Simulation summary

1. Sc3Al2GaN6 in Pmm2: PBEsol directionally averaged hole effective mass (harmonic mean) 0.447 m_e
2. YGaO3 in R-3, R-3 ordered phase, 43% dissimilar pairs: RPBE (remark: doubtful) directionally averaged hole effective mass (harmonic mean) 3.572 m_e
3. ZrTiO4 in Pmma, +1.5% uniaxial deformation along [010], cell otherwise fixed: PBEsol directionally averaged hole effective mass (harmonic mean) 1.742 m_e, elastic strain energy 2.608 meV per atom, applied uniaxial stress (σ > 0 for tension) 4.729 GPa
4. KLaTi2O6 in Fm-3m: PBE (remark: doubtful) directionally averaged hole effective mass (harmonic mean) 1.394 m_e
5. GeSi5N8 in I-4, under biaxial strain of +4.5% in the (100) plane: optB88-vdW (remark: doubtful) directionally averaged hole effective mass (harmonic mean) 1.391 m_e
6. cubic LaAlO3, under biaxial strain of +0.8% in the (001) plane: PBEsol+D3(BJ) (remark: doubtful) directionally averaged hole effective mass (harmonic mean) 0.879 m_e
7. Sn3S5Se in P3m1, under biaxial strain of -2.25% in the (0001) plane: PBEsol directionally averaged hole effective mass (harmonic mean) 0.457 m_e
8. GeO in Cmc21, at 4 GPa: LDA directionally averaged hole effective mass (harmonic mean) 1.028 m_e
9. GaAl3PAs3 in Cm, +1.6% uniaxial deformation along [010], cell otherwise fixed: PBE directionally averaged hole effective mass (harmonic mean) 0.212 m_e, elastic strain energy 2.312 meV per atom, applied uniaxial stress (σ > 0 for tension) 2.053 GPa
10. SnC in R3m, under biaxial strain of +0.75% in the (0001) plane: r2SCAN directionally averaged hole effective mass (harmonic mean) 0.178 m_e
11. Bi4S3Te3, sheet, +3% uniaxial strain in its plane, at right angles to a shortest lattice vector: PBE directionally averaged hole effective mass (harmonic mean) 0.679 m_e
12. BaPbTi2O6 in Pmm2: PW91 (remark: doubtful) directionally averaged hole effective mass (harmonic mean) 0.903 m_e
13. rhombohedral KNbO3 in R3m, +1% biaxial strain in the (0001) plane: PBE (remark: doubtful) directionally averaged hole effective mass (harmonic mean) 1.758 m_e
14. KLiSnN2 in P-4m2, under biaxial strain of -0.5% in the (100) plane: r2SCAN directionally averaged hole effective mass (harmonic mean) 1.780 m_e, elastic strain energy 0.466 meV per atom, average in-plane normal stress (+ tensile, − compressive) -0.663 GPa
15. Mo4SeTe7 in Pm, under biaxial strain of -1.5% in the (001) plane: rev-vdW-DF2 (remark: doubtful) directionally averaged hole effective mass (harmonic mean) 0.809 m_e, elastic strain energy 5.780 meV per atom
16. SnZnO2 in P4mm: r²SCAN+rVV10 (remark: doubtful) directionally averaged hole effective mass (harmonic mean) 1.013 m_e
17. ZnSnSi2O7 in C2: PBEsol directionally averaged hole effective mass (harmonic mean) 1.885 m_e, Hill-averaged shear modulus GH 38.20 GPa, modulus of elasticity (Hill average) 106.3 GPa
18. Cu2ScAlO4 in C2/m, +0.5% uniaxial strain parallel to [010]: r2SCAN (remark: doubtful) directionally averaged hole effective mass (harmonic mean) 4.954 m_e
19. YGa2AlN4 in Pm: PBE directionally averaged hole effective mass (harmonic mean) 1.732 m_e
20. LaZrNO2 in I212121, on the lattice of LaTiNO2: r2SCAN directionally averaged hole effective mass (harmonic mean) 1.148 m_e
21. W3MoS4Se4 in P3m1: PBEsol directionally averaged hole effective mass (harmonic mean) 0.759 m_e
22. Mg3PbO4 in I4mm: rev-vdW-DF2 directionally averaged hole effective mass (harmonic mean) 1.816 m_e
23. NaScHf2O6 in Pmm2, constrained to the NaLuHf2O6 lattice: PBE (remark: doubtful) directionally averaged hole effective mass (harmonic mean) 1.774 m_e
24. ZrSnGeSi3N8 in R3m, +1.2% uniaxial strain parallel to [0001]: GLLB-SC directionally averaged hole effective mass (harmonic mean) 0.489 m_e